Simulation summary

| formula | symmetry | system | method | work function [eV] |
|---|---|---|---|---|
| WRh2Co | Ama2 | (010) surface, 9.2 Å film | GGA-PBEsol | 4.95 |
| tetragonal Ag₄Si(1 1 0) | P-42₁c | film 7.7 angstroms in thickness | LDA | 4.48 |
| tetragonal Sn₄AgMg₅(1 1 0) | P4/mmm | film 7.0 angstroms in thickness | HSE | 4.09 |
| cubic ZnCuPtTa(1 1 0) | F-43m | film 17.4 angstroms in thickness | LDA | 4.96 |
| tetragonal Zn₅Ag₄(1 0 0) | I4/mmm | film 8.2 angstroms in thickness | HSE | 4.04 |
| orthorhombic Ti₅C₄O(0 0 1) | Immm | film 15.2 angstroms in thickness | r²SCAN | 3.50 |
| monoclinic Cu₄Ag(0 0 1) | C2/m | film 4.1 angstroms in thickness | HSE | 4.15 |
| ScIrGa | Pnma | (100) surface, 6.3 Å film | GGA-PBEsol | 3.23 |
| monoclinic W₂Ti₂C₃(0 0 1) | C2/m | film 5.1 angstroms in thickness | HISS | 4.34 |
| Ti6C5 | - | (110) film, about 9 Å thick, with Zr for the outermost Ti | r²SCAN | 2.25 |
| orthorhombic CuAu₂Ca₂(1 0 0) | Immm | film 4.2 angstroms in thickness | r²SCAN | 3.30 |
| monoclinic Cu₂Sb₂Se₅ | C2/m | isolated sheet, thickness 1 layer | rVV10 | 5.52 |